Simulation summary

With HSE06 at r2SCAN's lattice, we obtain for Mg(Hf) in monoclinic hafnium(IV) oxide (charge -2, C1 symmetry) an interatomic distance d_Mg–O from the defect Mg, averaged over 2 adjacent O atoms of 2.048 angstrom.